| formula | case | theory | remark | two-body interaction energy at 0.25 Å separation [eV] | two-body interaction energy at 0.3 Å separation [eV] | two-body interaction energy at 0.35 Å separation [eV] | two-body interaction energy at 0.4 Å separation [eV] | two-body interaction energy at 0.45 Å separation [eV] | two-body interaction energy at 0.5 Å separation [eV] |
|---|---|---|---|---|---|---|---|---|---|
| isolated Ca⁰–Ba⁰ atom pair | ΔE = E_pair − ΣE_atom, lowest electronic state identified | scalar-relativistic PBE0 | not checked against measurements | 11259.4 | 7249.0 | 4895.6 | 3451.7 | 2519.9 | 1874.1 |